First-principles data

compound & symmetry & method & remark & energy of mixing from CdAl2Se4 and CdIn2Se4 in the I-4 structure [meV/atom] \\
\hline
CdAlInSe$_4$ & I$\bar{4}$, no. 82 & rSCAN & doubtful: it includes the strain energy of another functional's geometry & 0.386 \\